{"compound": "Co2Pt", "space_group": "I4/mmm", "system": "(110) surface, 9.3 Å film", "method": "LDA", "remark": "doubtful: it includes the strain energy of another functional's geometry", "E_surf [J m-2]": 2.79}
{"compound": "hexagonal SnGaTi₄", "space_group": "P-6m2", "method": "TM", "computed bandgap energy [eV]": 0.00}
{"compound": "rhombohedral SnPtMg₄", "space_group": "R-3m", "method": "r2SCAN+SOC", "density of states N(E) averaged over approximately E_F ± 0.4 eV [states/eV per atom]": 0.387}
{"compound": "rhombohedral AlGa₂As₃", "space_group": "R3", "system": "neutral Al vacancy (site 1 of 2), cell size N_atoms = 48", "method": "HSE06", "computed widest gap in the density of states around E_F [eV]": 1.222, "computed energy of the lowest unoccupied state relative to the highest occupied state [eV]": 0.000}